First-principles data

Q: What does r²SCAN+U give for Ca3Mn2O7 (Cmc21)?
A: The bulk-to-shear modulus ratio is 1.90, the longitudinal wave velocity is 8.10 km/s, the vt is 4.51 km/s, the mean sound velocity vm is 5.02 km/s, the ΘD is 670 K and the minimum lattice thermal conductivity κ_min is 1.9 W/m·K.

Task: estimate the r2SCAN result for Sr3(AsO4)2 (R-3m).
Answer: bulk-to-shear modulus ratio 2.08, longitudinal wave velocity 5.52 km/s, vt 2.99 km/s, mean sound velocity vm 3.33 km/s, ΘD 413 K and minimum lattice thermal conductivity κ_min 1.1 W/m·K

Q: What does r2SCAN give for tetragonal LaNiPdSn2 (P4/nmm) (remark: metallic, and in good metals electrons carry most of the heat)?
A: The bulk-to-shear modulus ratio is 3.16, the longitudinal wave velocity is 4.13 km/s, the vt is 1.95 km/s, the mean sound velocity vm is 2.19 km/s, the ΘD is 235 K and the minimum lattice thermal conductivity κ_min is 0.58 W/m·K.

Q: What does r²SCAN+U give for rhombohedral Co5RhO8 (R-3m)?
A: The bulk-to-shear modulus ratio is 2.56, the longitudinal wave velocity is 7.07 km/s, the vt is 3.58 km/s, the mean sound velocity vm is 4.01 km/s, the ΘD is 558 K and the minimum lattice thermal conductivity κ_min is 1.7 W/m·K.